Computed values

Calculations on Ta5Mn (C2/m) with r2SCAN yield a mean net atomic charge of Ta from Bader analysis of 0.14 e and a mean net atomic charge of Mn from Bader analysis of -0.68 e.